Si: silicon with 2 N, 1 Si and 1 H added, in charge state +1, structure 38df44; PBEsol; energy from the start -0.79 eV
HfO2: monoclinic HfO2 with 1 N and 1 O added, in charge state −1, structure 5a6870; PBEsol; energy from the start 1.01 eV